{"formula": "MoCoB₂", "sg": "Pnma, #62", "xc": "DFT-PBEsol", "DOS within ~0.4 eV of EF [states/eV per atom]": 0.506}
{"formula": "ordered Mg₀.₅Cd₀.₅Y₃Si₂", "sg": "P4/mmm, #123", "xc": "DFT-r2SCAN", "DOS within ~0.4 eV of EF [states/eV per atom]": 0.754}
{"formula": "Ni₆InGaN", "sg": "P4/nmm, #129", "xc": "LAK", "DOS within ~0.4 eV of EF [states/eV per atom]": 0.564}
{"formula": "triclinic CuWO₄", "case": "+1% uniaxial strain along [001]", "xc": "DFT-r2SCAN", "DOS within ~0.4 eV of EF [states/eV per atom]": 0.346, "E_strain [meV per atom]": 0.199, "applied uniaxial stress (σ > 0 for tension) [GPa]": 0.892}
{"formula": "GeSnC", "sg": "Imma, #74", "xc": "DFT-r2SCAN", "remark": "doubtful: the cells may differ in a second way, such as a distortion that only some of them made, so their differences needn't come from the stated change", "DOS within ~0.4 eV of EF [states/eV per atom]": 0.247}
{"formula": "NiSn4", "sg": "P3121", "case": "on the lattice of IrSn4", "xc": "DFT-HSE06", "DOS within ~0.4 eV of EF [states/eV per atom]": 0.363}
{"formula": "CrMnSb₂O₈", "sg": "Cmmm, #65", "xc": "DFT-PBEsol", "DOS within ~0.4 eV of EF [states/eV per atom]": 0.248, "DOS spin polarization near EF [%]": 58.51, "largest on-site spin moment [Bohr magnetons]": 3.044}
{"formula": "MoCo5Pt6", "sg": "Immm", "xc": "MS-B86bl", "DOS within ~0.4 eV of EF [states/eV per atom]": 0.733, "DOS spin polarization near EF [%]": -37.68, "largest on-site spin moment [Bohr magnetons]": 2.053}
{"formula": "FeIr₄", "sg": "C2/m, #12", "case": "-3% biaxial strain in the (001) plane", "xc": "DFT (LDA)", "DOS within ~0.4 eV of EF [states/eV per atom]": 0.989, "largest on-site spin moment [Bohr magnetons]": 1.859}
{"formula": "Cu₁₂Sn₃Sb", "sg": "Fmm2, #42", "xc": "DFT-r2SCAN", "DOS within ~0.4 eV of EF [states/eV per atom]": 0.240}
{"formula": "Pt3Ir2PdNi6", "sg": "Pmm2", "xc": "HSEsol", "DOS within ~0.4 eV of EF [states/eV per atom]": 0.480, "DOS spin polarization near EF [%]": -29.73, "largest on-site spin moment [Bohr magnetons]": 1.130}
{"formula": "ordered Al₃Te₃.₅Se₀.₅", "sg": "Pm, #6", "xc": "BEEF-vdW", "remark": "doubtful: the average over energy may be far from the value at the Fermi level itself, and can even change the other way", "DOS within ~0.4 eV of EF [states/eV per atom]": 0.192}
{"formula": "HfWN₂", "sg": "P6̄, #174", "xc": "rev-vdW-DF2", "DOS within ~0.4 eV of EF [states/eV per atom]": 0.169}
{"formula": "Y₂FeC", "sg": "Immm, #71", "case": "spins alternating (001) planes", "xc": "AM05", "DOS within ~0.4 eV of EF [states/eV per atom]": 0.873, "largest on-site spin moment [Bohr magnetons]": 0.643, "energy difference E − E(FM start) [meV per Fe atom]": 2.36}
{"formula": "Ga₃Al₃N₅P", "sg": "Pmm2, #25", "xc": "r2SCAN-L", "remark": "doubtful: the average over energy may be far from the value at the Fermi level itself, and can even change the other way", "DOS within ~0.4 eV of EF [states/eV per atom]": 0.034}
{"formula": "FeMn3Pd3", "sg": "P1", "xc": "DFT-r2SCAN", "DOS within ~0.4 eV of EF [states/eV per atom]": 0.706, "largest on-site spin moment [Bohr magnetons]": 3.950}
{"formula": "Sn₂Si₄C₃Ge₃", "sg": "Pmm2, #25", "case": "+2% biaxial strain in the (010) plane", "xc": "TPSS", "DOS within ~0.4 eV of EF [states/eV per atom]": 0.039}
{"formula": "TaNb₂MoCo₈", "sg": "P3m1, #156", "case": "at 2.5 GPa", "xc": "PBEsol+SOC", "DOS within ~0.4 eV of EF [states/eV per atom]": 1.494, "largest on-site spin moment [Bohr magnetons]": 0.315, "maximum absolute site-resolved orbital moment m_orb [Bohr magnetons]": 0.023}
{"formula": "InAl₅NSb₅", "sg": "P3m1, #156", "xc": "AM05", "DOS within ~0.4 eV of EF [states/eV per atom]": 0.126}
{"formula": "TaCoSi", "sg": "P4̄2m, #111", "xc": "LDA (VWN)", "DOS within ~0.4 eV of EF [states/eV per atom]": 0.439}
{"formula": "LiTiPtGa", "sg": "P-43m", "xc": "TM", "DOS within ~0.4 eV of EF [states/eV per atom]": 0.400, "energy relative to the F4̄3m ordering [meV per atom]": 227.5}
{"formula": "WCr₂PtC", "sg": "P4/mmm, #123", "xc": "DFT-r2SCAN", "DOS within ~0.4 eV of EF [states/eV per atom]": 0.680, "largest on-site spin moment [Bohr magnetons]": 1.877}
{"formula": "NiTa₂H₁₂", "sg": "P1̄, #2", "xc": "DFT-PBEsol", "DOS within ~0.4 eV of EF [states/eV per atom]": 0.169}
{"formula": "NbSn3S2Se6", "sg": "P3m1", "xc": "r2SCAN-L", "DOS within ~0.4 eV of EF [states/eV per atom]": 0.226}